Computed values

## a-InGaZnO4 (cooling rate 3 K/ps), Zn atom (bonded to 4 O; 3.81 Å from the defect) at an O vacancy holding one H (charge -1; as H on metal; the missing O was bonded to 1 Ga and 2 Zn; nearest metals Ga at 1.8 Å, Zn at 2.0 Å, Zn at 2.7 Å, Ga at 3.0 Å and Ga at 3.3 Å)
r2SCAN meta-GGA results
remark: not checked against measurements; a learned potential made the glass; metals trap two of the electrons, and in HSE06 such forms are almost never as stable as charge +1; includes a lasting rearrangement of the glass; without the cell's charged background, about 0.2 eV higher per unit of positive charge; with the core hole its sign may differ
initial-state Zn 1s core-level binding energy shift relative to the Zn average in the defect-free film: 0.18 eV
initial-state ΔBE(Zn 1s) vs. the same atom without the defect: -0.18 eV